Computed values

Compound  Symmetry  Case  Theory  Remark  Result
hexagonal GeO2  -  oxygen divacancy, charge -1, spin 1/2, about C2 symmetry, nucleus: O with 2 Ge at 1.72 to 1.81 Å, 4.15 Å from the atom with the most spin, mean of 2 alike  HSE06  -  isotropic ¹⁷O hyperfine constant A_iso -36.6 MHz; oxygen-17 anisotropic hyperfine constant b, defined by A∥ = a + 2b -8.44 MHz; ¹⁷O quadrupole coupling constant -7.04 MHz; electric field gradient asymmetry parameter 0.66; Voronoi atomic spin population ρ 0.051 electrons; integrated s spin density inside the atomic PAW sphere 0.004 electrons
HfZrO4  Pc  Fe on Hf's site, polar orthorhombic phase, Hf and Zr in alternate (001) planes, charge 0, spin 3, about C1 symmetry, nucleus: O with 2 Zr at 2.02 to 2.15 Å and 1 Fe at 2.03 Å, 2.03 Å from the atom with the most spin  PBEsol on HSE06 geometries  a lower, rearranged state exists; not a gapped ground state in this method  isotropic ¹⁷O hyperfine constant A_iso -9.80 MHz; oxygen-17 anisotropic hyperfine constant b, defined by A∥ = a + 2b -2.49 MHz; Voronoi atomic spin population ρ 0.155 electrons